Calculated properties

compound & case & functional & remark & result \\
\hline
regular Hf-O bond near the interface of orthorhombic Hf0.5Zr0.5O2(100) on amorphous SiO2 & 0.2 Å into the orthorhombic Hf0.5Zr0.5O2 from interface 1, total charge 0, reaction: among the atoms of Hf-O + H2O, a step that breaks Hf-O, O-Si and O-H and forms O-H & r2SCAN+rVV10 & one path at one site in one model; a more direct path may be much lower; not checked against measurements & activation energy of the forward reaction 0.97 eV; activation energy for the reverse reaction, E$_a$,r 0.73 eV \\
O vacancy near the interface between monoclinic HfO$_2$(001) and amorphous SiO$_2$, HfO$_2$ on top & 2.5 Å into the monoclinic HfO2 from interface 1, total charge 0, reaction: among the atoms of the O vacancy + H2, a step that breaks Hf-H and forms Hf-H and Hf-H & HISS & one path at one site in one model; a more direct path may be much lower; the start was held apart, and is no minimum; a doubtful saddle; no saddle lies above both ends; not checked against measurements & activation energy of the forward reaction 0.00 eV \\
N vacancy in the near-interface region of Si$_3$N$_4$ on polar-face GaN & 1.4 Å into the GaN from interface 1, the Ga face, (0001), of GaN against Si3N4, total charge +2, reaction: H in the N vacancy → the vacancy + H on a nearby anion & HSE06 & one path at one site in one model; not checked against measurements & activation energy of the forward reaction 2.35 eV; activation energy for the reverse reaction, E$_a$,r 1.49 eV; ΔE = E$_{final}$ − E$_{initial}$ 0.86 eV \\
an As dangling bond (backed by two Ga and one Al) near the interface of Al2O3 on As-terminated GaAs(001) & 1.0 Å into the GaAs from interface 2, the lower As-terminated (001) face of GaAs against Al2O3, total charge 0, reaction: As-H → bare As + H in a nearby bond & HISS & one path at one site in one model; the bonds that change differ from those named; not checked against measurements & activation energy of the forward reaction 1.81 eV \\